DFT results

Compound	Symmetry	Theory	Computed VBM–CBM gap [eV]	observed
Na2O2	P4/mbm	HSE06	3.98	-
tetragonal LiAgI2 (lithium silver iodide)	P4/mmm	HSE06	1.77	-
tetragonal TlBiF4 (thallium bismuth fluoride)	P4/mmm	HSE06	4.54	-
rhombohedral Rb4CdSb2 (rubidium cadmium antimonide)	R-3m	HSE06	1.31	-
rhombohedral yttrium monoselenide	R3m	r2SCAN	0.00	YSe (Fm-3m): band gap 0 eV (a metal, no gap)
monoclinic CuSe2Br	P21/c	HSE06	1.63	-
trigonal GeMo2Te5	P3m1	rev-vdW-DF2	0.00	-
Sr3OI3Br	P-1	G0W0 with spin-orbit coupling	5.41	-
rhombohedral RbTaB6O12	R3	HSE06	6.35	-
Al2O3	Pbcn	HSE06	7.50	Al2O3 (α, R-3c): band gap 8.8 eV (direct)
Pb4MgIn2O8	P-1	HSE06	2.65	-
tetragonal CsAlGeS4	I-4	r2SCAN+rVV10	3.38	-
tetragonal Mg4AlPS4	I-4	HSE06	3.37	-
monoclinic Ca4In3Ge4 (calcium indium germanide)	C2/m	r2SCAN	0.00	-
hexagonal MgGa2Sb2Te	P63/mmc	HSE06	0.00	-
hexagonal Sr-Cu compound SrCu	P63/mmc	PBEsol	0.00	-